r2SCAN+rVV10 predicts that the reaction AlCl* + 2 F* → Al vacancy + AlF2Cl(g) at a top Al atom (originally bonded to 5 F) on (11-20) facet of α-AlF₃ (surface area of 1.39 nm² per cell) (remark: not checked against measurements) has an etch product desorption energy of 4.22 eV.
ωB97M-V//r2SCAN+rVV10 predicts that the reaction Al(hfac)3* → Al vacancy + Al(hfac)3(g) at a top Al atom (originally bonded to 3 O and 3 F) on fluorinated α-Al2O3(0001), with 15.3 F per nm² (1.37 nm² cell) (remark: not checked against measurements) has an etch product desorption energy of 1.25 eV.
r2SCAN+rVV10 gives the reaction Zr(CH3)* + 3 F* → Zr vacancy + ZrF3(CH3)(g) at a top Zr atom (originally bonded to 6 F) on β-ZrF4(100) (1.54 nm² cell) (remark: not checked against measurements) an etch product desorption energy of 3.42 eV.
r2SCAN+rVV10 gives the reaction Ga(HCOO)* + 2 F* → Ga vacancy + GaF2(HCOO)(g) at a top Ga atom (originally bonded to 3 F and 2 O) on fluorinated (010)-oriented beta-phase Ga₂O₃, fluorine areal density 11.6×10¹⁴ cm⁻² (surface area of 1.37 nm² per cell) (remark: not checked against measurements; the surface is metastable, as it has a lower form) an etch product desorption energy of 5.56 eV.
ωB97M-V//r2SCAN+rVV10 gives the reaction ZnI2* → Zn vacancy + ZnI2(g) at a top Zn atom (originally bonded to 5 F) on (110) ZnF₂ (surface area of 1.65 nm² per cell) (remark: not checked against measurements; a state may be metastable) an etch product desorption energy of 2.66 eV.
RPBE//r2SCAN+rVV10 gives the reaction Hf(hfac)3* + F* → Hf vacancy + HfF(hfac)3(g) at a top Hf atom (originally bonded to 6 F) on amorphous HfF₄ (surface area of 1.39 nm² per cell) (remark: not checked against measurements; a state may be metastable; crowded by its periodic images; includes a rearrangement of the surface; one site of one small amorphous model) an etch product desorption energy of -2.37 eV.
ωB97M-V//r2SCAN+rVV10 gives the reaction Hf(CH3COO)4* + 4 H* (on O) → Hf vacancy holding 4 H + Hf(CH3COO)4(g) at a top Hf atom (originally bonded to 6 O) on clean (-111)-oriented slab of monoclinic HfO₂ (surface area of 1.31 nm² per cell) (remark: not checked against measurements; a state may be metastable; crowded by its periodic images; the last uptake includes an O atom's return to its site) an etch product desorption energy of 5.81 eV.
RPBE//r2SCAN+rVV10 predicts that the reaction HfH4* → Hf vacancy + HfH4(g) at a top Hf atom (originally bonded to 5 F and 1 O) on amorphous HfO₂ surface with an F coverage of 6.7 nm⁻² (surface area of 1.19 nm² per cell) (remark: not checked against measurements; one patch of a glass that a learned potential made; the surface is metastable, as it has a lower form) has an etch product desorption energy of 3.58 eV.
RPBE//r2SCAN+rVV10 predicts that the reaction Y(acac)2* + F* → Y vacancy + YF(acac)2(g) at a top Y atom (originally bonded to 8 F) on (010) YF₃ (surface area of 1.66 nm² per cell) (remark: not checked against measurements; a state may be metastable) has an etch product desorption energy of 0.80 eV.
ωB97M-V//r2SCAN+rVV10 predicts that the reaction CoBr* + Cl* → Co vacancy + CoClBr(g) at a top Co atom (originally bonded to 5 Cl) on (10-14) CoCl₂ (surface area of 1.49 nm² per cell) (remark: not checked against measurements) has an etch product desorption energy of 3.08 eV.
ωB97M-V//r2SCAN+rVV10 predicts that the reaction Al(NMe2)2* + F* → Al vacancy + AlF(NMe2)2(g) at a top Al atom (originally bonded to 4 F and 2 O) on amorphous AlOF (on a reconstructed surface, cell area 1.39 nm²) (remark: not checked against measurements; one site of one small amorphous model) has an etch product desorption energy of 5.86 eV.
rev-vdW-DF2//r2SCAN+rVV10 predicts that the reaction Zn(tfac)2* → Zn vacancy + Zn(tfac)2(g) (tfac = trifluoroacetylacetonate) at a top Zn atom (originally bonded to 4 F and 1 O) on fluorinated (10-10) facet of wurtzite-phase ZnO carrying 11.9 F per square nanometre (surface area of 1.34 nm² per cell) (remark: not checked against measurements; the surface is metastable, as it has a lower form) has an etch product desorption energy of 1.83 eV.